First-principles data

MS1 run on intermetallic Ti4CuNiAl6 (P-3m1) finished: DOS within ~0.4 eV of EF = 0.586 states/eV per atom, spin polarization near the Fermi level = -25.73 %, highest spin magnetic moment among all atomic sites = 0.745 μB